First-principles data

According to r²SCAN+rVV10, SrAuScTe₃ [No. 62] has a shortest Au–Te distance of 2.77 angstrom, a shortest Sc–Te distance of 2.89 angstrom and a shortest Sr–Te distance of 3.31 angstrom.